DFT results

At the r²SCAN level, CuGe<sub>2</sub>P<sub>3</sub> in Imm2 shows an E<sub>form</sub> of -0.14 eV/atom.
According to GGA-PBE, HoWN<sub>3</sub> in C2/c (NM calculation) has an E<sub>form</sub> of -1.01 eV/atom.